{"compound": "As4 Cl2 O12 Sr3", "space_group": "R-3", "method": "r2SCAN+rVV10", "shear modulus G [GPa]": 46.8, "elastic modulus [GPa]": 120}
{"compound": "H8 La4 Rh1", "space_group": "Pm-3m", "method": "r2SCAN", "shear modulus G [GPa]": 32, "elastic modulus [GPa]": 83}
{"compound": "ThCr2Si2-type BaRu2As2", "method": "r2SCAN", "shear modulus G [GPa]": 42, "elastic modulus [GPa]": 108}
{"compound": "C3 Mo2 N2 Ti3", "space_group": "R-3m", "method": "r2SCAN", "shear modulus G [GPa]": 221, "elastic modulus [GPa]": 538}
{"compound": "B4 Cr1 V4", "space_group": "I4/mmm", "method": "r2SCAN", "shear modulus G [GPa]": 234, "elastic modulus [GPa]": 543}
{"compound": "Cr1 Mn3 Nb12", "space_group": "Fm-3", "method": "r2SCAN", "shear modulus G [GPa]": 82, "elastic modulus [GPa]": 209}
{"compound": "Bi1 Na1 O6 Re1 Tc1", "space_group": "R3", "method": "r2SCAN", "shear modulus G [GPa]": 63, "elastic modulus [GPa]": 165}
{"compound": "Nb3V2O8", "space_group": "P-1", "method": "r2SCAN", "shear modulus G [GPa]": 90, "elastic modulus [GPa]": 232}
{"compound": "Ir3 O8 Ta1", "space_group": "Immm", "method": "r2SCAN", "shear modulus G [GPa]": 91.7, "elastic modulus [GPa]": 248}
{"compound": "Bi4 Ca1 Fr4 Sr3", "space_group": "P-42m", "method": "r2SCAN+rVV10", "shear modulus G [GPa]": 7, "elastic modulus [GPa]": 19}
{"compound": "Al1 Mo5 O9", "space_group": "P-3", "method": "r2SCAN+U", "shear modulus G [GPa]": 77, "elastic modulus [GPa]": 205}
{"compound": "Fe1 I1", "space_group": "F-43m", "method": "r2SCAN+U+rVV10", "shear modulus G [GPa]": 11, "elastic modulus [GPa]": 30}